Calculated properties

strontium disulfide in I4/mcm, No. 140 by PET-OMAD-S (machine-learned potential) -> GH 29.62 GPa, isotropic Young's modulus in the Voigt–Reuss–Hill (VRH) scheme 74.51 GPa, elastic stiffness constant C11 81.44 GPa, elastic stiffness constant C12 49.09 GPa, elastic stiffness constant C13 27.90 GPa, elastic stiffness constant C33 89.36 GPa
BaSrSn in F-43m, No. 216 by hybrid DFT (HSE06) -> theoretical smallest valence-to-conduction band gap at the same k-point 0.723 eV, direction-averaged hole mass mh (harmonic mean) 0.542 m_e
BeAu2I3Br in Cm, No. 8 by mTASK -> theoretical smallest valence-to-conduction band gap at the same k-point 2.016 eV
Fr3Cs3H2Br4 in C2/m, No. 12 by DFT (r2SCAN) -> density ρ 4.281 g/cc, average distance from each atom to its closest neighbor 3.495 Å, cell parameter a 26.28 Å, cell length b 5.007 Å, lattice parameter c 8.675 Å, ∠(a, c) of the conventional cell 109.3 degrees
WMnNiAl in F-43m, No. 216 by r²SCAN+SOC -> mean atomic volume 13 Å^3/atom
L12 niobium trialuminide by DFT (r2SCAN) -> intrinsic resistivity at 300 K 22 uOhm cm [experiment: NbAl3 (I4/mmm): resistivity 49 μΩ cm (293 K)]
HfRhPtZn in I-4m2, No. 119 by DFT (PBEsol) -> B0 205 GPa
Cs2HgGeSe4 in I-42m, No. 121 by r²SCAN50+SOC -> theoretical smallest valence-to-conduction band gap at the same k-point 4.729 eV